First-principles data

At the PBEsol level, cubic Pt7 Sc1 (No. 225) shows a shear modulus of 80 GPa and a Young's modulus of 217 GPa. At the r²SCAN level, hexagonal Ca1 Te1 (No. 194) shows a bulk modulus of 31 GPa. Experiment gives Ca1 Te1 (rocksalt, Fm-3m) a bulk modulus of 41.8 GPa. According to r²SCAN, tetragonal Nb2 O6 V1 (No. 136) has a density of 5.37 g/cm³ and a cohesive energy of 6.67 eV/atom. At the r²SCAN level, tetragonal Al2 Cu2 Sr1 (No. 139) shows a net moment of 0.0 μB per atom. At the r²SCAN level, tetragonal Al3 Ba1 Li1 N4 (No. 88) shows a volume of 12 Å³ per atom. According to HSE06, Hf2GeSeS4 (P3m1) has a theoretical band gap of 1.3 eV. According to r²SCAN, hexagonal B10 Hf4 O2 Rb1 Sc2 (No. 187) has a shear modulus of 150 GPa and a Young's modulus of 359 GPa. According to r²SCAN, monoclinic La1 O9 Ta2 V1 (No. 4) has a bulk modulus of 133 GPa. At the r²SCAN level, the (01-12) surface of Mo3Te3I (R-3) shows a work function of 4.8 eV. According to r2SCAN+U, at the ground state's structure, trigonal Al1 La1 Li2 O4 (No. 152) has an estimated depth of Ce³⁺'s 5d level below the conduction band of 0.46 eV. At the r2SCAN+rVV10 level, the (010) surface of Au2SiS3 (C222) shows a surface energy of 0.4 J/m². According to r2SCAN+U, monoclinic Al1 Mo1 O5 (No. 15) has an energy of formation of -2.1 eV per atom. According to r²SCAN, hexagonal Ba2 C1 Sb3 Th3 (No. 193) has a net moment of 0.0 μB per atom. According to the study of doping limits (r2SCAN, against HSE06's band edges), BaZn2P2 (I4/mmm) has a p-type doping limit above the valence-band top of -0.43 eV and a n-type doping limit below the conduction-band bottom of -0.47 eV. At the r²SCAN level, the tetragonal Ga4 Pt4 Si3 Zn1(221) surface (No. 111) shows a surface energy of 1.1 J/m². At the LAK level, monoclinic Ba2 O7 V2 (No. 15) shows an energy of formation of -3.1 eV per atom. According to r2SCAN+rVV10, orthorhombic In1 Ni2 Sb1 (No. 51) has a density of 8.71 g/cm³, an energy above competing phases of 45 meV/atom, a cohesive energy of 4.00 eV/atom and a states at Fermi level of 0.38 per eV per atom. According to r2SCAN+rVV10, rhombohedral Mg1 N4 W2 (No. 166) has an energy of formation of -0.5 eV per atom. At the r²SCAN level, YHfGe2 (Pmn21) shows a density of 8.43 g/cm³, an energy above competing phases of 52 meV/atom, a cohesive energy of 5.36 eV/atom and a states at Fermi level of 0.41 per eV per atom. At the r²SCAN level, cubic Ni5 Pa1 (No. 216) shows an energy of formation of -0.3 eV per atom. According to r²SCAN, antipolar orthorhombic ZrO2 has a bulk modulus of 209 GPa. In experiments on it, the bulk modulus is 290 GPa (OI). According to RPBE, the trigonal Hf4 N4 Sn3 Zr2(0001) surface (No. 156) has an adsorption energy of H by RPBE of 0.23 eV. At the r²SCAN level, tetragonal Mn2 N16 Th1 U7 (No. 99) shows a net moment of 0.0 μB per atom. According to r2SCAN+U, rhombohedral La6 O30 W7 (No. 148) has a shear modulus of 57 GPa and a Young's modulus of 147 GPa. At the r²SCAN level, CoPt2Zn (I4/mmm) shows a shear modulus of 74 GPa and a Young's modulus of 197 GPa. According to r2SCAN+rVV10, rhombohedral H6 Na2 O6 Sn1 (No. 148) has a net moment of 0.0 μB per atom. According to HSE06, AgZn2GaO4 (I-42m) has a theoretical least direct gap of 1.90 eV, a theoretical band gap with spin-orbit coupling of 1.59 eV, a density of 6.07 g/cm³ and an energy above competing phases of 64 meV/atom. According to HSE06, triclinic As1 Mo3 O16 Rb8 (No. 2) has a theoretical band gap of 2.2 eV. At the the study of a defect (r2SCAN, against HSE06's band edges) level, O vacancy in Li2O (Fm-3m) shows a mid-gap formation energy of an O vacancy at the oxygen-poor limit of 0.88 eV. According to r²SCAN, the (100) surface of BeCdSn2P4 (I-4) has a surface energy of 0.8 J/m². At the r²SCAN level, the orthorhombic Ba1 Ga2 Se2 Te2(011) surface (No. 66) shows an adsorption energy of whole H2 in r2SCAN of -0.09 eV. According to r2SCAN+rVV10, rhombohedral Dy1 Se2 Tl1 (No. 166) has a density of 7.68 g/cm³ and an energy above competing phases of -54 meV/atom. Experiment gives it a density of 7.44 g/cm³ (α-NaFeO2 type, X-ray).